DFT results

| crystal | symmetry | system | functional | substitution energy [eV] |
|---|---|---|---|---|
| Ca3GaO | Pm-3m | lead substitutional on gallium, site fraction 1/7 | PET-OMAD-S (machine-learned potential) | -0.98 |
| NaVO2F2 | P21 | Li substituting for Na, 1 in 4 | GGA-PBEsol | -0.08 |